crystal  space group  case  method  Bethe-Salpeter exciton binding energy Eb of the first O 1s absorption peak [eV]  O K-edge linear dichroism [Mb]
F₉OV₂  No. 2  element: O  BSE on r2SCAN  3.2  9.17
Br₃K₅O₂  No. 127  element: O  BSE on r2SCAN  3.3  16.20
Ca₂Cu₂I₅O  No. 12  element: O  BSE on r2SCAN  4.1  15.11
Cs(OF2)(PF6)  P21/m  element: O  BSE on r2SCAN  9.1  24.29
Cs₃F₁₀KNa₂O₂Y₂  No. 15  element: O  BSE on r2SCAN  5.9  17.26
CaP3NOF18  P1  element: O  BSE on r2SCAN  8.8  15.63